DFT results

* amorphous SiO2 with 4.1 × 10¹⁴ OH groups/cm², reaction O-H* + O-Ga(OH)2* → (O)2Ga(OH)* + H2O (condensation; following O-H* + GaMe3 → O-GaMe2* + CH4 and then O-GaMe2* + H2O → O-GaMe(OH)* + CH4 and then O-GaMe(OH)* + H2O → O-Ga(OH)2* + CH4; the grafted Ga is bonded to one O and one OH of the surface), 1.45 nm² supercell: HSE06-D3(BJ)//r2SCAN+rVV10 (remark: one patch of a glass that a learned potential made) calculated energy gap of the unreacted thin slab including surface states 7.00 eV, pre-reaction HOMO level of the slab relative to E_vac -8.57 eV, E_LUMO of the slab vs. vacuum (before the step) -1.56 eV, calculated band gap of the thin slab at the transition state (surface states included) 7.27 eV, calculated band gap of the thin slab after the reaction step (surface states included, any gas-phase product removed) 7.04 eV, highest occupied orbital energy E_HOMO of the reacted slab (vacuum level at zero, any gaseous product desorbed) -8.97 eV
* Ge/Si(001)-2×1 with its top layer made of Ge and nothing else adsorbed, reaction C3H7* → H* + C3H6(g) (β-hydride elimination; the group's β H atom goes to a surface Ge atom that is two bonds from its site) at the two atoms of one dimer (Ge-C3H7 and Ge-H), 2.36 nm² supercell: HSE06-D3(BJ)//r2SCAN+rVV10 (remark: its k-points omit Γ, so the gap may be too wide) calculated energy gap of the unreacted thin slab including surface states 1.29 eV, pre-reaction HOMO level of the slab relative to E_vac -5.36 eV, E_LUMO of the slab vs. vacuum (before the step) -4.07 eV, calculated band gap of the thin slab at the transition state (surface states included) 1.13 eV
* (0001) face of beta-Si3N4 carrying 6.0 NH2 and 6.0 NH groups per square nanometer, etch step (*N)GeF3 + HF(g) → *NH + GeF4(g) (HF breaking the last Ge-N back bond; once the site has reacted with 2 HF; Ge in place of the reacting Si atom; the site also has a dative bond to *NH; the site also has a dative bond to *NH2), 1.50 nm² surface cell: r2SCAN+rVV10 (remark: other bonds change too; the reference surface relaxed to a lower form) calculated band gap Eg of the thin slab after reaction (surface states included, any gas-phase product removed) 3.72 eV
* Si(100)-2×1 with the dangling bond of every dimer atom saturated by one Br, etch step (*Si)SiBr3 + Cl2(g) → *SiCl + SiBr3Cl(g) (Cl2 breaking the last Si-Si back bond; once the site has reacted with 2 Br2), 1.18 nm² surface cell: r2SCAN+rVV10 (remark: includes the strain of a crowded layer; its k-points omit Γ, so the gap may be too wide) calculated E_gap (thin slab, incl. surface states, before reaction) 1.59 eV
* hydroxylated monoclinic-phase HfO2(-111) at 2.3 terminal plus 2.3 bridging OH per nm², reaction O-H* + GeCl4 → O-GeCl3* + HCl (first ligand exchange), 1.31 nm² supercell: HSE06-D3(BJ)//r2SCAN+rVV10 (remark: other bonds change too) calculated band gap of the thin slab after the reaction step (surface states included, any gas-phase product removed) 4.68 eV, highest occupied orbital energy E_HOMO of the reacted slab (vacuum level at zero, any gaseous product desorbed) -7.54 eV, lowest unoccupied orbital energy of the slab on the vacuum scale after the step, once any gaseous product has left -2.86 eV